Computed values

Within PBEsol ΔSCF on r2SCAN geometries, the oxygen self-interstitial complexed with a hydrogen interstitial (O(i)–H(i)) in α-aluminum(III) oxide (space group #167) (charge +1, atom: Al with 6 O at 1.76 to 2.29 Å, 2.1 Å from the defect) (remark: such values missed their lab check, which had only other elements) is found to have an Al 2p core-level binding energy shift from the defect-free crystal of 0.67 eV.

Within r2SCAN ΔSCF on HSE06+D3(BJ) geometries, an Al atom (bonded to 4 O at 1.85 to 1.98 Å and 1 Sn at 2.66 Å; 0.6 Å into the amorphous Al2O3 from the interface) in a stack of a-Al2O3 on SnO(001) (remark: atoms' shifts narrowly missed their lab check; one small model of the interface; the frozen core made Al's shifts 12% off in test molecules) is found to have a ΔEB(Al 2p) referenced to the average line position inside the a-Al2O3 layer of 0.09 eV.

An Al atom (bonded to 3 O at 1.73 to 1.88 Å; 1.6 Å from the defect's centre; 1.1 Å into the amorphous Al2O3 from the interface) at an O vacancy (charge 0; 1.2 Å into the amorphous Al2O3 from the interface) in a stack of a-Al2O3-coated a-SiO2 was studied in HSE06 ΔSCF (remark: atoms' shifts narrowly missed their lab check; one small model of the interface; the frozen core made Al's shifts 12% off in test molecules), where its ΔEB(Al 2p) referenced to the average line position inside the a-Al2O3 layer without the defect equals -0.97 eV.

An Al atom (bonded to 3 O at 1.79 to 1.86 Å and 1 Al at 2.63 Å; 1.6 Å from the defect's centre; 4.7 Å into the amorphous Al2O3 from the interface) at an O vacancy (charge 0; 5.4 Å into the amorphous Al2O3 from the interface) in a stack of amorphous Al2O3 film on a β-Ga2O3(-201) substrate was studied in r2SCAN ΔSCF on HSE06 geometries (remark: atoms' shifts narrowly missed their lab check; one small model of the interface; the glass has partly ordered; the frozen core made Al's shifts 12% off in test molecules), where its defect-induced shift in the Al 2p binding energy of the same atom equals -1.31 eV.

Substitutional lithium on the aluminum site (LiAl) in w-aluminium nitride (charge -2, atom: Al with 4 N at 1.81 to 1.91 Å, 3.1 Å from the defect) was studied in r2SCAN ΔSCF (remark: such values missed their lab check, which had only other elements), where its Al 2p core-level binding energy shift from the defect-free crystal equals -1.22 eV, its initial-state contribution to the Al 2p core-level shift relative to the perfect crystal equals -1.21 eV and its screening contribution to the Al 2p binding-energy shift with respect to the pristine crystal equals -0.01 eV.

An Al atom (bonded to 4 O at 1.77 to 1.78 Å; 4.5 Å into the amorphous Al2O3 from the interface) in a stack of Al2O3-covered, arsenic-terminated In0.5Ga0.5As(001) was studied in PBEsol ΔSCF on HSE06 geometries (remark: atoms' shifts narrowly missed their lab check; one small model of the interface; the alloy is an ordered stand-in; the frozen core made Al's shifts 12% off in test molecules), where its ΔEB(Al 2p) referenced to the average line position inside the a-Al2O3 layer equals 0.17 eV, its Al 2p XPS shift (initial-state part, referenced to the average peak position inside the amorphous Al2O3 film) equals 0.19 eV and its screening contribution to the Al 2p binding energy shift relative to the average in the amorphous Al2O3 interior equals -0.02 eV.

Within HSE06 ΔSCF, an Al atom (bonded to 3 O at 1.69 to 1.72 Å; 2.1 Å from the defect's centre; 4.6 Å into the amorphous Al2O3 from the interface at the Ga face (0001) of Al0.25Ga0.75N) at an O vacancy (charge +2; 4.8 Å into the amorphous Al2O3 from the interface at the Ga face (0001) of Al0.25Ga0.75N) in a stack of Al2O3 on Al0.25Ga0.75N(0001) (remark: atoms' shifts narrowly missed their lab check; one small model of the interface; the glass has partly ordered; includes a wider rearrangement of the stack; the frozen core made Al's shifts 12% off in test molecules) is found to have a defect-induced shift in the Al 2p binding energy of the same atom of 1.89 eV.

Within r2SCAN ΔSCF on HSE06 geometries, an Al atom (bonded to 5 O at 1.80 to 1.90 Å; 4.0 Å into the amorphous Al2O3 from the interface) in a stack of orthorhombic-phase (100) HfO2 on top of a-Al2O3 (remark: atoms' shifts narrowly missed their lab check; one small model of the interface; the frozen core made Al's shifts 12% off in test molecules) is found to have a ΔEB(Al 2p) referenced to the average line position inside the a-Al2O3 layer of -0.28 eV.

A vacancy on the nitrogen sublattice complexed with substitutional aluminum on the silicon site (VN–AlSi) in β-trisilicon tetranitride (charge +2, on the N site with 3 Si at 1.73 Å, atom: Al with 3 N at 1.76 Å, part of the defect) was studied in PBEsol ΔSCF on r2SCAN geometries (remark: such values missed their lab check, which had only other elements), where its Al 2p core-level shift with respect to Al_Si in the -1 charge state equals 2.30 eV.

Within HSE06 ΔSCF, an Al atom (bonded to 5 O at 1.78 to 2.00 Å; 3.6 Å into the amorphous Al2O3 from the interface at the N face (000-1) of GaN) in a stack of Al2O3 layer on the (0001) surface of GaN (remark: atoms' shifts narrowly missed their lab check; one small model of the interface; the glass has partly ordered; the frozen core made Al's shifts 12% off in test molecules) is found to have a ΔEB(Al 2p) referenced to the average line position inside the a-Al2O3 layer of -0.23 eV.

Al on Zn's site next to N on O's site in InGaZnO4 (space group P2/m) (Ga and Zn ordered in rows, charge 0, on the O site with 2 Ga at 1.89 to 1.90 Å and 2 Zn at 1.99 to 2.34 Å, atom: Al with 4 O at 1.82 to 1.93 Å and 1 N at 1.99 Å, part of the defect) was studied in PBEsol ΔSCF on r2SCAN geometries (remark: such values missed their lab check, which had only other elements), where its Al 2p core-level shift with respect to Al_Ga in the 0 charge state equals -0.20 eV.

Si on Al's site in zinc-blende AlAs (space group F-43m) (charge +1, atom: Al with 4 As at 2.45 to 2.50 Å, 4.0 Å from the defect) was studied in r2SCAN ΔSCF (remark: such values missed their lab check, which had only other elements), where its Al 2p core-level binding energy shift from the defect-free crystal equals 0.35 eV, its initial-state contribution to the Al 2p core-level shift relative to the perfect crystal equals 0.36 eV and its screening contribution to the Al 2p binding-energy shift with respect to the pristine crystal equals -0.01 eV.

Within PBEsol ΔSCF on HSE06 geometries, an Al atom (bonded to 3 O at 1.80 to 1.83 Å and 1 As at 2.41 Å; 1.3 Å into the amorphous Al2O3 from the interface) in a stack of Al2O3-covered, arsenic-terminated GaAs(001) (remark: atoms' shifts narrowly missed their lab check; one small model of the interface; the frozen core made Al's shifts 12% off in test molecules) is found to have a ΔEB(Al 2p) referenced to the average line position inside the a-Al2O3 layer of -0.50 eV, an Al 2p XPS shift (initial-state part, referenced to the average peak position inside the amorphous Al2O3 film) of 0.30 eV and a screening contribution to the Al 2p binding energy shift relative to the average in the amorphous Al2O3 interior of -0.80 eV.

An Al atom (bonded to 5 O at 1.81 to 2.02 Å; 4.7 Å into the amorphous Al2O3 from the interface) in a stack of a-Al2O3-coated a-InGaZnO4 was studied in PBEsol ΔSCF on HSE06 geometries (remark: atoms' shifts narrowly missed their lab check; one small model of the interface; the frozen core made Al's shifts 12% off in test molecules), where its ΔEB(Al 2p) referenced to the average line position inside the a-Al2O3 layer equals 0.39 eV, its Al 2p XPS shift (initial-state part, referenced to the average peak position inside the amorphous Al2O3 film) equals 0.46 eV and its screening contribution to the Al 2p binding energy shift relative to the average in the amorphous Al2O3 interior equals -0.07 eV.